Al₇CrTa₁₆O₄₈ [Cmmm, no. 65] by r2SCAN => maximum local moment m_max 2.48 μ_B, saturation magnetization 0.08 T, FM stabilisation energy against the most favourable competing order 4 meV per magnetic atom
ReIr₄ [I4/m, no. 87] by r2SCAN => density 22.23 g/cm3, signed distance to the hull of all other phases (positive above) 57 meV atom⁻¹, cohesive energy of the solid 7.32 eV per atom, electronic density of states at the Fermi level N(EF) 0.79 per eV per atom
(112̄0)-oriented BaLa₃Sb₃ surface [R3c, no. 161] by r2SCAN => specific surface energy 0.71 J m-2
L12 triiron aluminide [Pm3̄m, no. 221], point defect Hᵢ by r2SCAN => H–host binding energy for a single guest atom 0.13 eV, relaxation volume of one H interstitial 2.0 Å3, Δμ_tot of the cell upon incorporation of a single H atom -0.14 μ_B, decrease in total magnetic moment on adding one H atom 0.14 μ_B
(101̄3)-oriented Zr₄PbO₂ surface [P6₃/mmc, no. 194] by r2SCAN => vacuum work function 3.54 eV
Pt₄Bi₃Sb₅ [P1, no. 1] by r2SCAN => density 11.61 g/cm3, signed distance to the hull of all other phases (positive above) 15 meV atom⁻¹, cohesive energy of the solid 3.94 eV per atom, electronic density of states at the Fermi level N(EF) 0.15 per eV per atom
LiInHfZrS₆ [C2/c, no. 15], point defect Cuᵢ by r2SCAN+rVV10 (remark: may include the filling of a band) => Cu–host binding energy for a single guest atom 0.09 eV
(112̄0)-oriented ScAl₃Te₆ surface [P3̄1c, no. 163] by r2SCAN+rVV10 (remark: may be polar) => specific surface energy 0.44 J m-2
GdLu₂H₃O₃ [P6̄, no. 174] by HSE06 => enthalpy of formation -2.32 eV per atom
RhBi₂ [P2₁/c, no. 14] by r2SCAN => magnetic moment 0.00 μB/atom
Cs₂CuNbTe₄ [Fddd, no. 70] by r2SCANh => enthalpy of formation -0.88 eV per atom
K3Al3Sb4 [Pnna] by r2SCAN => enthalpy of formation -0.47 eV per atom